Simulation summary

Fe2 O4 V1 in R3m | r2SCAN | total magnetic moment per atom: 0.29 μB/atom; vs measured: Fe2 O4 V1 (spinel, Fd-3m): saturation moment per atom 0.109 μB (4.2 K)
Fe1 O1 in P42/mmc | HSE06 | total magnetic moment per atom: 0.00 μB/atom
C4 Cr1 Sc2 Ti1 in Immm | r2SCAN | volume per atom: 10.9 Å^3/atom
Ca1 Cl3 Rb1 in Pnma | r2SCAN | volume per atom: 30.1 Å^3/atom
ordered Cs1.5Rb0.5O in R3m | r²SCAN+rVV10 | total magnetic moment per atom: 0.00 μB/atom
In4 Pd5 Tb1 in C2/m | PBE | mass density: 10.20 g/cm3 | E_compound − E_competing phases: 23 meV per atom | DOS at E_F: 0.34 per eV per atom
Te1 Ti3 in I4/mcm | r2SCAN | theoretical VBM–CBM gap: 0.00 eV
Ca3 F12 Li2 V2 in C2/m | r²SCAN+U | theoretical min. direct gap: 3.05 eV